[DFT-r2SCAN] Pd8Au2Te [C2/m, no. 12]: maximum ρλ over the transport axes = 15.9 ×10⁻¹⁶ Ω m²
[DFT-r2SCAN] SrZn2AlGe [I4mm, no. 107]: maximum ρλ over the transport axes = 36.6 ×10⁻¹⁶ Ω m²
[DFT-r2SCAN] Ba4Cu [I4/m]: maximum ρλ over the transport axes = 73.1 ×10⁻¹⁶ Ω m²
[DFT-r2SCAN] Nb9Pt4Ga [I4/mcm, no. 140]: maximum ρλ over the transport axes = 30.3 ×10⁻¹⁶ Ω m²
[DFT-r2SCAN] MgRh14Ir [P4/mmm, no. 123]: maximum ρλ over the transport axes = 7.05 ×10⁻¹⁶ Ω m²
[DFT-r2SCAN] Y2RuZn2 [C2/m, no. 12]: maximum ρλ over the transport axes = 25.8 ×10⁻¹⁶ Ω m²
[DFT-r2SCAN] TaRu [Pmma]: maximum ρλ over the transport axes = 44.6 ×10⁻¹⁶ Ω m²
[DFT-r2SCAN] Ti4C2AsS [P-6m2, no. 187]: maximum ρλ over the transport axes = 25.1 ×10⁻¹⁶ Ω m²
[DFT-r2SCAN] SrCuIn [C2/m, no. 12]: maximum ρλ over the transport axes = 30.2 ×10⁻¹⁶ Ω m²
[DFT-r2SCAN] La2Ir4SnGe3 [P-4m2, no. 115]: maximum ρλ over the transport axes = 41.7 ×10⁻¹⁶ Ω m²
[DFT-r2SCAN] Hf2PdGa2 [P4/mbm, no. 127]: maximum ρλ over the transport axes = 34.3 ×10⁻¹⁶ Ω m²
[DFT-r2SCAN] PtAuZn [P2/m]: maximum ρλ over the transport axes = 17.2 ×10⁻¹⁶ Ω m²
[DFT-r2SCAN] Ag2BiMnS4 [Pmn21, no. 31]: maximum ρλ over the transport axes = 87.6 ×10⁻¹⁶ Ω m², spin polarization of the current = 100 %
[DFT-r2SCAN] Y3Zn9Sn2 [Immm, no. 71]: maximum ρλ over the transport axes = 24.7 ×10⁻¹⁶ Ω m²
[DFT-r2SCAN] V2Rh3Ir3 [P-6m2, no. 187]: maximum ρλ over the transport axes = 13.1 ×10⁻¹⁶ Ω m²
[DFT-r2SCAN] Mg4Au2Ga5 [P2/m, no. 10]: maximum ρλ over the transport axes = 16.1 ×10⁻¹⁶ Ω m²